DFT results

Sc2InN3 in P-3m1, +1% uniaxial strain along [0001], other dimensions held | GW (G₀W₀@r²SCAN) | theoretical min. direct gap: 3.256 eV
La$_{2}$AlNiO$_{6}$ in C2/m | r²SCAN+rVV10 | average volume per atom: 11.1 A^3/atom
BaAuZn$_{2}$Ga in Imm2, at a pressure of 2 GPa | DFT-r2SCAN (remark: without LO-TO splitting) | highest optical phonon frequency at Γ: 180 1/cm
Ca$_{6}$Ni$_{3}$PdRh$_{2}$ in Immm | DFT-r2SCAN | volumetric mass density: 5.071 g cm⁻³ | mean NN distance: 2.928 Å | Pd–neighbour distance averaged over the 8 closest atoms: 2.979 Å | Rh–neighbour distance averaged over the 8 closest atoms: 2.945 Å